Computed values

DFT-r2SCAN predicts that hexagonal Sr4SiSe2 (space group P6_3/mmc, no. 194) has a net spin moment of 0.00 μ_B/atom.